First-principles data

At the HSE06 ΔSCF on r2SCAN+rVV10 geometries level, a Xe atom (no bond to the surface) of reacted XeF2 (split into Xe (with no bond to the surface), CH3F (with CH3 from the slab, with no bond to the surface) and F (on Si)) on Si(111), with one CH3 on each top Si atom (coverage 0.87 per nm²) (remark: not checked against measurements; other products may be lower) shows a core-level Xe 3d5/2 binding-energy shift (relative to Xe bonded to 2 F in gaseous XeF2) of -4.53 eV.